Ba2CoLiN [P4/mmm, no. 123] (same cell size and shape as Ba2CoAgN) was studied in r²SCAN, where its spin polarisation near the Fermi level equals -13.11 %.